Calculated properties

[r2SCAN+rVV10] LaAcO2Te (space group Cmcm, no. 63): modulus of elasticity in shear = 36 GPa, Young's modulus = 92 GPa